{"formula": "K3H3BrCl2I3", "sg": "P1, #1", "xc": "DFT (PBEsol)", "electron band mass [m_e]": 0.39}
{"formula": "Li2MgCl4", "sg": "Cmmm", "xc": "DFT (PBEsol)", "electron band mass [m_e]": 0.40}
{"formula": "KAgH2F4", "sg": "I422, #97", "xc": "mBEEF", "electron band mass [m_e]": 0.62}
{"formula": "Zn2PbSeS3", "sg": "Cm, #8", "xc": "SCAN+rVV10", "electron band mass [m_e]": 0.13}